| compound | case | method | remark | lowest-energy charge state over the entire In0.5Ga0.5As bandgap [e] |
|---|---|---|---|---|
| interstitial H near the Al2O3/In0.5Ga0.5As(110) interface | 0.2 Å into the amorphous Al2O3 from interface 2, the lower (110) face of In0.5Ga0.5As against Al2O3, bonded to 1 As at charge +1, bonded to 1 Al + 1 Ga at charge -1 | HSE06 hybrid DFT | one site in one model; shallow levels aren't counted | 1 |